At the rev-vdW-DF2 level, ZnCl(ads) on Rh(111) shows a d_min(Zn–Rh), adsorbate Zn to surface Rh of 2.60 Å and a d(Zn–Cl) in the adsorbate of 2.12 Å.